hexagonal silver tantalum sulfide (AgTa4S8) (P63mc, hexagonal)
functional: r2SCAN
density: 6.49 g/cm³
energy above competing phases: 6 meV/atom
cohesive energy: 5.60 eV/atom
states at Fermi level: 0.22 per eV per atom

tetragonal yttrium bismuth nitride (Y3BiN2) (I4/mmm, tetragonal)
functional: r2SCAN
volume: 20.6 Å³ per atom

cubic ordered CsBa0.5Ca0.5H3 (Fm-3m, cubic)
functional: DD-r2SCANH with spin-orbit coupling
calculated band gap: 5.05 eV

monoclinic Zr5TiNi6BAs5 (P21/m, monoclinic)
functional: r2SCAN
density: 7.86 g/cm³
cohesive energy: 5.42 eV/atom
states at Fermi level: 0.521 per eV per atom

cubic manganese aluminum oxide (Mn7Al17O32) (P-43m, cubic)
functional: r2SCAN
energy of formation: -2.93 eV per atom

monoclinic BeGaSiN3 (P21, monoclinic)
functional: an optimally tuned hybrid (PBE-based, with a spin-orbit correction)
calculated excess of the least direct gap over the band gap, by the optimally tuned hybrid: 0.00 eV

rhombohedral La3CdP3Te (R3m, rhombohedral)
functional: r2SCAN
shear modulus: 26 GPa
Young's modulus: 70 GPa

tetragonal ordered Hf0.5Zr0.5SiO4 (I-4m2, tetragonal)
functional: r2SCAN
shear modulus: 110 GPa
Young's modulus: 286 GPa